Calculated properties

N12 predicts that Pd6AlSb (Amm2) has a near-Fermi-level density of states (DOS, window half-width ≈ 0.4 eV) of 0.469 states/eV per atom.
r²SCAN gives InGaAl3O8 (Cm) (remark: doubtful: the average over energy may be far from the value at the Fermi level itself, and can even change the other way) a near-Fermi-level density of states (DOS, window half-width ≈ 0.4 eV) of 0.414 states/eV per atom.
r²SCAN gives SnHg2STe2 (C2/m) a near-Fermi-level density of states (DOS, window half-width ≈ 0.4 eV) of 0.289 states/eV per atom.
r²SCAN gives Y4SiPTeSe (P2/m) a near-Fermi-level density of states (DOS, window half-width ≈ 0.4 eV) of 0.261 states/eV per atom.
HSE06 predicts that Co6Mg3Al2Si (Immm) (at 1.5 GPa) has a near-Fermi-level density of states (DOS, window half-width ≈ 0.4 eV) of 0.204 states/eV per atom.
r²SCAN gives Pd8CuAgIn6 (I4/mmm) a near-Fermi-level density of states (DOS, window half-width ≈ 0.4 eV) of 0.329 states/eV per atom.
HSE12s predicts that Co3Pt4Cu5 (P3m1) (remark: doubtful: the cell isn't fully relaxed) has a near-Fermi-level density of states (DOS, window half-width ≈ 0.4 eV) of 0.378 states/eV per atom, a spin polarisation in the vicinity of the Fermi level of -24.24 % and a maximum site-projected spin moment of 2.420 μ_B.
HISS predicts that Ni4AgPdSn8 (C2/m) (-3% isotropic strain within the (001) plane) has a near-Fermi-level density of states (DOS, window half-width ≈ 0.4 eV) of 0.245 states/eV per atom and an average in-plane stress (σ_xx + σ_yy)/2 (tensile > 0) of -5.753 GPa.